Calculated properties

Within hybrid DFT (HSE06), iron at the zinc position in wurtzite ZnO (space group No. 186) (charge +1, spin 5/2, about C3v symmetry, nucleus: Zn with 4 O at 1.95 to 2.04 Å, 3.24 Å from the atom with the most spin, mean of 3 alike) (remark: the isotropic part lacks core polarization) is found to have a smallest-magnitude principal value of the ⁶⁷Zn hyperfine tensor of 0.04 MHz, a zinc-67 hyperfine interaction along the principal axis of intermediate coupling strength of 0.18 MHz and a largest-magnitude principal value of the ⁶⁷Zn hyperfine tensor of 0.67 MHz.